Computed values

DFT-PBE gives AuNi2Sn (space group Ama2, orthorhombic) a N(E) within ~0.2 eV of E_F of 0.649 states/eV per atom.

r²SCAN+D3(BJ) gives ordered K0.5Na0.5F (space group R-3m, rhombohedral) an atomic volume of 14.9 A^3/atom.

DFT-PBE predicts that scandium aluminate (ScAlO3) (space group R32, rhombohedral) (uniaxial [0001] strain of +2.4%) has an average transverse strain of -0.534 %.

DFT-PBE predicts that PdNi3Si4 (space group Pm, monoclinic) (uniaxial [100] strain of +0.5%) has an atomic volume of 13.0 A^3/atom.

DFT-PBEsol predicts that PbZnS2 (space group P-6m2) has a calculated minimum direct band gap of 0.558 eV.

DFT (LDA) gives GeSn2C2 (space group Imm2, orthorhombic) (at 1 GPa) an atomic volume of 16.7 A^3/atom.

rSCAN gives GaTaC2 (space group P3m1, trigonal) a N(E) within ~0.4 eV of E_F of 0.262 states/eV per atom.

DFT-r2SCAN gives BaTi2SnS6 (space group P4/mmm, tetragonal) (at 0.5 GPa) (remark: doubtful) a N(E) within ~0.2 eV of E_F of 0.186 states/eV per atom.

DFT (LDA) gives Pb2AlNbO6 (space group Amm2, orthorhombic) a heat of formation of -2.53 eV/atom.

DFT-PBE predicts that NaLaRu2O6 (space group I-42m, tetragonal) has a net magnetization of 0.36 μ_B/atom.

DFT-HSE06 gives yttrium orthoaluminate (YAlO3) (space group R32, rhombohedral) (uniaxial [1-100] strain of +2.4%) a calculated minimum direct band gap of 5.835 eV.

MACE-MPA-0 (machine-learned potential) predicts that GaScO3 (space group Cm, monoclinic) has a heat of formation of -2.77 eV/atom.

HSE06@PBE gives KBiHf2O6 (space group Pmm2, orthorhombic) a calculated energy gap of 4.91 eV.

DFT-PBEsol gives CoPdSi (space group F-43m, cubic) a N(E) within ~0.2 eV of E_F of 0.615 states/eV per atom and a mean magnitude of the group velocity on the Fermi surface of 4.274 10⁵ m/s.

DFT-PBE gives Sn3Ge2Si9 (space group R3m) a N(E) within ~0.4 eV of E_F of 0.142 states/eV per atom.

rev-vdW-DF2 gives PbCdCl4 (space group P2/m, monoclinic) a heat of formation of -1.23 eV/atom.

rVV10 gives InBN2 (space group P-6m2, hexagonal) a calculated density of 4.254 g/cm^3, an average nearest-neighbour interatomic distance of 1.893 angstrom, an a of 3.279 angstrom, a unit cell dimension c of 6.440 angstrom and a ⟨d_NN⟩ (In site, 3-fold coordination) of 1.893 angstrom.

PBE+D3(BJ) gives BiVC2 (space group R3m) (remark: doubtful: the gap is so narrow that the bands may be inverted) an orientationally averaged effective hole mass (harmonic average) of 0.491 m0.

DFT (LDA) predicts that Ta4Cr2N3 (space group C2/m, monoclinic) (remark: doubtful: it includes the strain energy of another functional's geometry) has a heat of formation of -0.96 eV/atom.

DFT-r2SCAN predicts that a sheet of molybdenum diselenide (MoSe2) (strained +2.25% along both in-plane axes) has an electron affinity χ of 4.38 eV.

DFT-PBEsol gives Pt3CoSi4 (space group P2_1/m, monoclinic) (biaxial ε_∥ = +3%, (010) plane) a N(E) within ~0.4 eV of E_F of 0.279 states/eV per atom, an E_strain of 18.98 meV/atom and a mean in-plane normal stress in the tension-positive convention of 6.696 GPa.

DFT-PBE predicts that TiMoIrAg (space group Pmm2) (remark: without LO-TO splitting) has an ω_max(Γ) of 256 1/cm.

DFT-PBE gives a sheet of ordered Mo0.5W0.5S2 an IP of 5.86 eV.

DFT-PBEsol predicts that In2Ga3AlSb6 (space group Pmm2, orthorhombic) (biaxial ε_∥ = -2.4%, (100) plane) has an a of 4.510 angstrom, a unit-cell parameter b of 12.98 angstrom, a unit cell dimension c of 6.109 angstrom, a calculated density of 5.555 g/cm^3, an average nearest-neighbour interatomic distance of 2.653 angstrom and a minimum first-shell coordination distance d_min of In of 2.764 angstrom.